First-principles data

| Compound | Space group | Method | Remark | Result |
|---|---|---|---|---|
| perovskite ScRhO₃(010) surface | - | r2SCAN | may be polar | γ_surf 1.95 J/m² |
| AuHg | P6₃/mmc | r2SCAN | - | mass density 14.38 g/cm^3; E_compound − E_competing phases -16 meV/atom; cohesive energy 1.97 eV atom⁻¹; density of states at the Fermi level 0.22 per eV per atom |